First-principles data

monoclinic Sc$_{4}$GeTe$_{4}$ (C2/m); r2SCAN+rVV10; B$_{0}$ 51 GPa
rhombohedral CaSn$_{2}$P$_{2}$ (R$\bar{3}$m); r2SCAN+rVV10; B$_{0}$ 53 GPa
hexagonal La$_{2}$CuAl$_{3}$ (P6$_{3}$/mmc); DFT-r2SCAN; B$_{0}$ 72 GPa
tetragonal Mo$_{2}$CrB$_{2}$ (P4/mbm); DFT-r2SCAN; B$_{0}$ 291 GPa
NiTiAsO6 (P-31c); r2SCAN+U; B$_{0}$ 164 GPa
tetragonal V$_{2}$CrNi$_{9}$ (P4/mmm); DFT-r2SCAN; B$_{0}$ 219 GPa
orthorhombic Na$_{3}$GaAs$_{2}$ (Ibam); r2SCAN+rVV10; B$_{0}$ 20 GPa
Li2ZnGeS4 (Pc); DFT-r2SCAN; B$_{0}$ 45 GPa
Sr2NdBiO6 (P21/c); DFT-r2SCAN; B$_{0}$ 122 GPa
MnPd5In2 (Fmmm); DFT-r2SCAN; B$_{0}$ 145 GPa
orthorhombic Y$_{2}$NiPt (Pmc2$_{1}$); DFT-r2SCAN; B$_{0}$ 96 GPa
orthorhombic Cu$_{3}$Al (Immm); DFT-r2SCAN; B$_{0}$ 151 GPa
tetragonal La$_{2}$CuGa$_{7}$ (P4mm); DFT-r2SCAN; B$_{0}$ 80 GPa
AgMgO2 (Cmmm); DFT-r2SCAN; B$_{0}$ 137 GPa
cubic Ba$_{2}$LaFeO$_{6}$ (Fm$\bar{3}$m); r2SCAN+U; B$_{0}$ 131 GPa
cubic NaBa$_{3}$Si$_{23}$ (Pm$\bar{3}$n); DFT-r2SCAN; B$_{0}$ 84 GPa